substitutional nitrogen (N_O) near the interface in an amorphous Al2O3-on-In3GaZn2O8 stack, both layers amorphous, 0.1 Å from interface 1 in a-In3GaZn2O8, coordinated by 1 Al, 1 Ga and 1 In
functional: HISS
remark: one site in one model; includes a wider rearrangement of the stack; not converged with the cell's size; an unsure charge correction; its depth differs with its charge; the same calculation in HSE06 missed its lab check
thermodynamic transition level ε(+5/+4) relative to the valence band maximum of amorphous In3GaZn2O8: 1.48 eV

defect complex of an oxygen vacancy and an added nitrogen atom near the a-HfO2/a-In3GaZn2O8 heterointerface, 0.5 Å into the a-In3GaZn2O8 from interface 1
functional: DFT-r2SCAN
remark: one site in one model; a metastable level in HSE06; the glass itself may hold the carrier; the defect moves or rebonds away from this site; includes a wider rearrangement of the stack; the same calculation in HSE06 missed its lab check
thermodynamic transition level ε(+3/+2) relative to the valence band maximum of amorphous In3GaZn2O8: 0.89 eV